DFT results

B2GP-PLYP-D3(BJ)//ωB97X-D3(BJ) gives the gas-phase dissociative ionization e⁻ + GaMe3(C2H4) → GaMe3 + C2H4⁺ + 2 e⁻ (remark: not checked against measurements) a thermochemical threshold energy at 0 K of 10.51 eV.
LAK + Boltzmann transport with a constant relaxation time gives LiPt2 [Fd-3m] (r2SCAN structure) (remark: the same calculation in r2SCAN missed its lab check on Hall coefficients for a constant mean free path) an ordinary weak-field Hall coefficient at 295 K (negative if electron-like) of 1.95 ×10⁻¹⁰ m³/C.